First-principles data

monoclinic hafnium(IV) oxide, Lu incorporated on the Hf sublattice (LuHf), net spin 1 μB at charge 0 and 0 μB at charge -1 / DD-r²SCAN (remark: the same atoms are lower as another defect; such values missed their lab check) / vertical emission energy if radiative (electron capture at charge 0) 4.26 eV